DFT results

Crystal & System & Functional & Remark & Result & measured \\
\hline
LaH2 on 3C-SiC(001) & - & r2SCAN with HSE06 band edges & this method failed its lab check & electron barrier 0.66 eV; hole barrier 1.57 eV & - \\
cubic Si(100) on a rhombohedral CdCN₂(011̄2) substrate & - & r2SCAN+rVV10 & - & work of separation 1.37 J/m²; shortest distance across 1.79 Å; interface dipole 1.40 eV & - \\
largely disordered TiZr/HfO₂ interface, with 7 interfacial O atoms per nm² & - & r2SCAN with HSE06 band edges & a learned potential made the glass; doubtful & hole barrier 4.492 eV & - \\
tetragonal AlInAs₂(112) [zincblende (110)]/Ruddlesden-Popper Ba₂ZrS₄(001) heterointerface & - & r2SCAN+rVV10 with HSE06 band edges & - & valence offset (film less substrate) 0.92 eV; conduction offset (film less substrate) 0.95 eV & - \\
zinc-blende BeTe(110) on a tetragonal InGaAs₂(112) [zincblende (110)] substrate & - & r2SCAN+rVV10 & - & work of separation 1.30 J/m²; shortest distance across 2.23 Å; interface dipole 0.06 eV & - \\
hexagonal BeO(0001)A on a hexagonal LiO(0001) substrate & - & r2SCAN+rVV10 & - & work of separation 1.59 J/m²; shortest distance across 1.84 Å; interface dipole 1.47 eV & - \\
ScPd₃ deposited on AlGaN₂(0001̄) & - & r2SCAN with HSE06 band edges & this method failed its lab check & electron barrier 0.47 eV; hole barrier 3.71 eV & - \\
Mo₃Si deposited on GaP(110) & - & r2SCAN with HSE06 band edges & this method failed a lab check: a barrier's change between two contacts on one III–V crystal; this method failed a lab check: a barrier's change between two nitrides or other such compounds on Si or Ge & electron barrier 1.14 eV; hole barrier 1.10 eV & - \\
I4/mmm TiAl3(112) on C2/c Nb2O5(100) & - & r2SCAN+rVV10 & - & shortest distance across 1.84 Å; interface dipole -0.73 eV & - \\
chalcopyrite ZnSnSb₂(110)/cubic InAs(110) heterointerface & - & r2SCAN+rVV10 & not checked against measurements & valence offset (film less substrate) 0.63 eV; conduction offset (film less substrate) 0.66 eV & - \\
Cr(110) on CdF2(111) (fluorite structure) & - & r2SCAN+rVV10 & - & spacing 1.44 Å & - \\
bilayer LaTe2S & - & r2SCAN+rVV10 & - & normal stiffness 57.2 GPa/nm; shear stiffness 15.7 GPa/nm; gap between the layers' outermost nuclei 3.722 Å & - \\
Pm-3m RuAl(111) on P21/m V2O5(001) & - & r2SCAN+rVV10 & - & shortest distance across 1.77 Å; interface dipole -2.57 eV & - \\
Re deposited on ZnO(0001) & - & r2SCAN & - & interface energy 0.73 J/m² & - \\
Si(001)/TiSi(111) heterointerface with Al atoms occupying Si sites & at a coverage of 1.12 × 10¹⁴ atoms cm⁻² & r2SCAN & an idealized interface; this method failed its lab check & energy relative to the main interface site (in place of Si, in the interior of Si) 1.20 eV; energy relative to the main interface site (in place of Si, in the seventh atomic layer of Si) 1.06 eV; energy relative to the main interface site (in place of Si, in the third atomic layer of Si) 0.62 eV; energy relative to the main interface site (in place of Si, in the second atomic layer of Si) 0.13 eV; energy relative to the main interface site (in place of Si, in the first atomic layer of Si) 0.00 eV; energy relative to the main interface site (in place of Si, in the interior of TiSi) 1.06 eV & - \\
Pnma PtSi(101) on P212121 As2O5(100) & - & r2SCAN+rVV10 & this method failed a lab check: work of separation & work of separation 1.91 J/m² & - \\
VCoSi deposited on InAlP₂(001) & - & r2SCAN & - & interface energy 1.47 J/m² & - \\
film of fcc Pt(111) on rhombohedral MoS₂(0001) & - & r2SCAN+rVV10 with HSE06 band edges & this method failed a lab check: a barrier's change between two metals on one substrate & electron barrier 0.80 eV; hole barrier 0.62 eV & Pt on MoS2: Schottky barrier for electrons 230 meV (few-layer, n-type, at flatband voltage, approximate, temperature-dependent transistor measurements) \\
Co(0001) coating on Bi₂O₃(1̄01) (bismite type) & - & r2SCAN+rVV10 with HSE06 band edges & - & electron barrier 1.28 eV & - \\
TiN(001) coating on Ti-terminated Ti₂GaC(0001) (211 MAX type) & - & r2SCAN+rVV10 & - & work of separation 2.95 J/m²; work of adhesion (at most twice the metal's surface energy) 2.95 J/m²; contact angle 49 degrees; spacing 2.11 Å & - \\
monoclinic HfO₂(101̄) on an orthorhombic AlInN₂(110) [wurtzite (10-10)] substrate & - & r2SCAN+rVV10 & - & work of separation 2.17 J/m²; shortest distance across 1.84 Å; interface dipole -0.04 eV & - \\
orthorhombic Ba₅Sb₄(100) on a tetragonal MgF₂(100) substrate & - & r2SCAN+rVV10 & - & work of separation 0.77 J/m²; shortest distance across 2.57 Å; interface dipole -0.21 eV & - \\
Mo(110) on Y2SiO5(−111) (X2 oxyorthosilicate structure) & - & r2SCAN+rVV10 & this method failed a lab check: a work of adhesion's change between two substrates & work of separation 1.45 J/m²; work of adhesion (at most twice the metal's surface energy) 1.45 J/m²; contact angle 125 degrees & - \\
tetragonal Ti₄O₅(101) on a TiO₂(101) (I4₁/amd) substrate & - & r2SCAN+rVV10 & - & shortest distance across 1.96 Å; interface dipole -1.71 eV & - \\
cubic ZrO₂(111) on a cubic Mg₂Sn(111) substrate & - & r2SCAN+rVV10 & - & work of separation 0.75 J/m²; shortest distance across 2.00 Å; interface dipole -0.12 eV & - \\
InAs₁₋ₓPₓ (x = 0.0625)/InAs₁₋ₓPₓ (x = 0.3125) heterojunction grown on InAs(001) & - & HSE06 + spin-orbit coupling & - & electron barrier from the first layer into the second 0.112 eV; hole barrier from the first layer into the second 0.059 eV; computed first layer's gap 0.340 eV; computed second layer's gap 0.511 eV & - \\
film of CsCl-type YbIn(100) on tetragonal SmSF(001) & - & r2SCAN+rVV10 with HSE06 band edges & this method failed a lab check: a barrier's change between two metals on one substrate; 4f levels left out & electron barrier -0.47 eV; hole barrier 2.51 eV & - \\
Re(0001) on TiO2(110) (rutile structure) & - & r2SCAN+rVV10 & - & spacing 1.51 Å & - \\
interfacial Se occupying the N site at the Pd(001)/GaN(0001) contact & at a coverage of 0.71 × 10¹⁴ atoms cm⁻² & r2SCAN & an idealized interface; this method failed its lab check on Si and Ge & shift of the electron barrier (doped less clean) -0.08 eV & - \\
Fm-3m YH2(111) on Cmcm BaPdS2(110) & - & r2SCAN+rVV10 with HSE06 band edges & this method failed a lab check: a barrier's change between two metals on one substrate & electron barrier -0.03 eV; hole barrier 1.24 eV & - \\
Be₀.₆Ga₀.₄O₁.₂/4H-SiC insulator-semiconductor interface & - & r2SCAN & a learned potential made the glass & insulator density 3.628 g/cm³; insulator's optical permittivity 2.887 & - \\
film of cubic TaC(100) on cubic Lu₂Ti₂O₇(100) & - & r2SCAN+rVV10 with HSE06 band edges & this method failed a lab check: a barrier's change between two metals on one substrate & electron barrier 0.42 eV; hole barrier 3.85 eV & - \\